Simulation summary

Calculations on the gas-phase ion-pair formation e⁻ + Co(MeCp)H → Co(MeCp)⁺ + H⁻ + e⁻ with ωB97M-V//ωB97X-D3(BJ) (remark: not checked against measurements) yield a minimum energy thermochemically required for the reaction at 0 K of 8.81 eV.
With PBE0-D3(BJ)//ωB97X-D3(BJ), we obtain for the gas-phase dissociative ionization e⁻ + GeH2(iBu) → GeH(iBu)⁺ + H + 2 e⁻ (remark: not checked against measurements) a minimum energy thermochemically required for the reaction at 0 K of 10.12 eV.
With r2SCAN-D4//ωB97X-D3(BJ), we obtain for the gas-phase EI fragmentation GeCl2I + e⁻ → [GeClI]⁺ + Cl + 2e⁻ (remark: not checked against measurements) a minimum energy thermochemically required for the reaction at 0 K of 11.57 eV.
With ωB97M-V//ωB97X-D3(BJ), we obtain for the gas-phase dissociative electron attachment e⁻ + SiMe2 → SiMe + CH3⁻ (remark: not checked against measurements) a minimum energy thermochemically required for the reaction at 0 K of 3.17 eV.
Calculations on the gas-phase dissociative electron attachment e⁻ + GeF2Br → GeF2 + Br⁻ with B2GP-PLYP-D3(BJ)//ωB97X-D3(BJ) (remark: not checked against measurements) yield a minimum energy thermochemically required for the reaction at 0 K of -2.15 eV.
Calculations on the gas-phase dissociative ionization e⁻ + CoCl(tmeda) → Co(tmeda)⁺ + Cl + 2 e⁻ (tmeda: tetramethylethylenediamine) with r2SCAN-D4//ωB97X-D3(BJ) (remark: not checked against measurements) yield a minimum energy thermochemically required for the reaction at 0 K of 9.71 eV.
Calculations on the gas-phase dissociative ionization e⁻ + In(vinyl)2 → In(vinyl)⁺ + C2H3 + 2 e⁻ with PBE0-D3(BJ)//ωB97X-D3(BJ) (remark: not checked against measurements) yield a minimum energy thermochemically required for the reaction at 0 K of 8.78 eV.
Calculations on the gas-phase dissociative electron attachment e⁻ + ZrH2Cl2 → ZrH2Cl + Cl⁻ with ωB97M-V//ωB97X-D3(BJ) (remark: not checked against measurements; a structure keeps a stray imaginary mode) yield a minimum energy thermochemically required for the reaction at 0 K of 1.61 eV.
With CCSD(T)//ωB97X-D3(BJ), we obtain for the gas-phase dissociative ionization e⁻ + Hf(NH2)2(NMe2) → Hf(NH2)(NMe2)⁺ + NH2 + 2 e⁻ (remark: not checked against measurements) a minimum energy thermochemically required for the reaction at 0 K of 10.37 eV.
With r2SCAN-D4//ωB97X-D3(BJ), we obtain for the gas-phase dissociative electron attachment e⁻ + SbHMe2 → SbHMe + CH3⁻ (remark: not checked against measurements) a minimum energy thermochemically required for the reaction at 0 K of 2.37 eV.
With CCSD(T)//ωB97X-D3(BJ), we obtain for the gas-phase dissociative ionization e⁻ + AgO → Ag + O⁺ + 2 e⁻ (remark: not checked against measurements) a minimum energy thermochemically required for the reaction at 0 K of 15.43 eV.
Calculations on the gas-phase dissociative electron attachment e⁻ + HfEtCl2 → HfEtCl + Cl⁻ with ωB97M-V//ωB97X-D3(BJ) (remark: not checked against measurements; the spin-orbit correction may lower a closed shell slightly too much) yield a minimum energy thermochemically required for the reaction at 0 K of 1.55 eV.